Compound & Space group & System & observed & Functional & Result \\
\hline
berlinite (aluminium orthophosphate) & P3_121 & at 300 K & - & r2SCAN & lattice thermal conductivity κ_L in the a direction 3.9 W m-1 K-1; κ_ph ∥ b 3.9 W m-1 K-1; c-axis phonon thermal conductivity k_ph 8.1 W m-1 K-1 \\
Na2BO2(OH) & Pnma & at 300 K & - & r2SCAN & κ_ph 2.7 W m-1 K-1; isotopically pure lattice thermal conductivity 2.7 W m-1 K-1; κ_lat (grain size 100 nm) 2.5 W m-1 K-1; lattice heat diffusivity 1.1 mm²/s; specific-heat-weighted anharmonic phonon linewidth in percent of frequency 4.3 \\
KBe2B3O7 & C2/c & at 300 K & - & r2SCAN & lattice thermal conductivity κ_L in the a direction 5.7 W m-1 K-1; κ_ph ∥ b 5.5 W m-1 K-1; c-axis phonon thermal conductivity k_ph 3.1 W m-1 K-1 \\
Ba2PtH6 & Cmce & at 300 K & - & r2SCAN & lattice thermal conductivity κ_L in the a direction 2.3 W m-1 K-1 \\
SO3 & P21/c & at 300 K & - & r²SCAN+rVV10 & κ_ph 2.8 W m-1 K-1; isotopically pure lattice thermal conductivity 2.8 W m-1 K-1; κ_lat (grain size 100 nm) 2.6 W m-1 K-1; lattice heat diffusivity 1.4 mm²/s; specific-heat-weighted anharmonic phonon linewidth in percent of frequency 2.0 \\
CaO3 & Aea2 & at 300 K & - & r2SCAN & κ_ph 3.8 W m-1 K-1; isotopically pure lattice thermal conductivity 3.9 W m-1 K-1; κ_lat (grain size 100 nm) 3.2 W m-1 K-1; lattice heat diffusivity 1.5 mm²/s; specific-heat-weighted anharmonic phonon linewidth in percent of frequency 3.2 \\
apatite-type Sr5V3O12Br & - & at 300 K & - & r2SCAN & κ_ph 1.1 W m-1 K-1; isotopically pure lattice thermal conductivity 1.1 W m-1 K-1; lattice heat diffusivity 0.53 mm²/s; specific-heat-weighted anharmonic phonon linewidth in percent of frequency 4.9 \\
platinic sulfate (Pt(SO4)2) & C2/m & at 600 K & - & r²SCAN+rVV10 & lattice thermal conductivity κ_L in the a direction 1.2 W m-1 K-1; κ_ph ∥ b 0.42 W m-1 K-1; c-axis phonon thermal conductivity k_ph 7.7 W m-1 K-1 \\
LiLa(CO3)2 & C2/c & at 600 K & - & r2SCAN & lattice thermal conductivity κ_L in the a direction 1.9 W m-1 K-1; κ_ph ∥ b 1.4 W m-1 K-1; c-axis phonon thermal conductivity k_ph 1.4 W m-1 K-1 \\
Rb2CuV2O4(PO4)2 & P2_1/c & at 300 K & - & r2SCAN & lattice thermal conductivity κ_L in the a direction 0.84 W m-1 K-1; κ_ph ∥ b 1.1 W m-1 K-1; c-axis phonon thermal conductivity k_ph 1.1 W m-1 K-1 \\
Sr2Cu(HSeO3)2(SeO3)2 & P-1 & at 300 K & - & r2SCAN & c-axis phonon thermal conductivity k_ph 1.9 W m-1 K-1 \\
rhombohedral iron(III) sulphate & - & at 300 K & - & r²SCAN+U & lattice thermal conductivity κ_L in the a direction 1.8 W m-1 K-1; κ_ph ∥ b 1.8 W m-1 K-1; c-axis phonon thermal conductivity k_ph 1.8 W m-1 K-1 \\
TiTa(PO4)3 & R3c & at 300 K & - & r2SCAN & κ_ph 1.5 W m-1 K-1; isotopically pure lattice thermal conductivity 1.5 W m-1 K-1; κ_lat (grain size 100 nm) 1.5 W m-1 K-1; lattice heat diffusivity 0.79 mm²/s; specific-heat-weighted anharmonic phonon linewidth in percent of frequency 3.8 \\
SrMg3(CO3)4 & R32 & at 300 K & - & r2SCAN & lattice thermal conductivity κ_L in the a direction 4.0 W m-1 K-1; κ_ph ∥ b 4.0 W m-1 K-1; c-axis phonon thermal conductivity k_ph 4.0 W m-1 K-1 \\
RbAu(SeO4)2 & C2/m & at 300 K & - & r2SCAN & κ_ph 1.3 W m-1 K-1; isotopically pure lattice thermal conductivity 1.3 W m-1 K-1; lattice heat diffusivity 0.68 mm²/s; specific-heat-weighted anharmonic phonon linewidth in percent of frequency 4.4 \\
potassium hydrogen phosphoramidate (KPO3NH3) & P2_1/c & at 300 K & - & r2SCAN & κ_ph 1.8 W m-1 K-1; isotopically pure lattice thermal conductivity 1.8 W m-1 K-1; κ_lat (grain size 100 nm) 1.6 W m-1 K-1; specific-heat-weighted anharmonic phonon linewidth in percent of frequency 2.7 \\
CuMgP4O12 & C2/c & at 300 K & - & r2SCAN & κ_ph ∥ b 2.4 W m-1 K-1; c-axis phonon thermal conductivity k_ph 2.4 W m-1 K-1 \\
K2LiVO4 & C2/m & at 300 K & - & r2SCAN & κ_ph 1.3 W m-1 K-1; isotopically pure lattice thermal conductivity 1.3 W m-1 K-1; lattice heat diffusivity 0.59 mm²/s; specific-heat-weighted anharmonic phonon linewidth in percent of frequency 4.6 \\
CsPt(SO4)2 & P-1 & at 300 K & - & r2SCAN & lattice thermal conductivity κ_L in the a direction 2.9 W m-1 K-1 \\
indium(III) phosphite (In2(HPO3)3) & P6_3/m & at 300 K & - & r2SCAN & lattice thermal conductivity κ_L in the a direction 1.1 W m-1 K-1; κ_ph ∥ b 1.1 W m-1 K-1; c-axis phonon thermal conductivity k_ph 4.8 W m-1 K-1 \\
MgCoP4O12 & C2/c & at 600 K & - & r²SCAN+U & κ_ph 1.7 W m-1 K-1; isotopically pure lattice thermal conductivity 1.7 W m-1 K-1; lattice heat diffusivity 0.56 mm²/s; specific-heat-weighted anharmonic phonon linewidth in percent of frequency 3.9 \\
potassium fluoroboratoberyllate (KBe2(BO3)F2) & R-3c & at 300 K & KBe2(BO3)F2 (R32): thermal conductivity = 2.5 W/(m K) (single crystal) & r2SCAN & lattice thermal conductivity κ_L in the a direction 5.0 W m-1 K-1; κ_ph ∥ b 5.0 W m-1 K-1; c-axis phonon thermal conductivity k_ph 1.3 W m-1 K-1 \\
Rh2(SO4)3 & R-3 & at 300 K & - & r2SCAN & lattice thermal conductivity κ_L in the a direction 2.6 W m-1 K-1; κ_ph ∥ b 2.6 W m-1 K-1; c-axis phonon thermal conductivity k_ph 2.7 W m-1 K-1 \\
kieserite (MgSO4·H2O) & - & at 300 K & - & r2SCAN & lattice thermal conductivity κ_L in the a direction 6.3 W m-1 K-1; κ_ph ∥ b 5.7 W m-1 K-1; c-axis phonon thermal conductivity k_ph 5.1 W m-1 K-1 \\